Simulation summary

crystal; symmetry; system; functional; remark; log10 of the equilibrium concentration of dissolved B in atoms per host atom at 100 °C; log10 of the equilibrium concentration of dissolved B in atoms per host atom at 400 °C; log10 of the equilibrium concentration of dissolved B in atoms per host atom at 800 °C
Ta; P42/mnm; interstitial B, under 1 bar each of B2H6 and H2, if no compound forms; PBEsol on rescaled r2SCAN geometries; "the same calculation in r2SCAN missed its lab check on heats of solution; beyond the dilute limit, so only a formal value"; 11.3; 8.3; 7.1
niobium trialuminide (NbAl₃); I4/mmm; Bᵢ center, in 1 bar B₂H₆ + 1 bar H₂, provided no compound precipitates; PBEsol on rescaled r2SCAN geometries; not checked against measurements; -14.8; -6.2; -2.0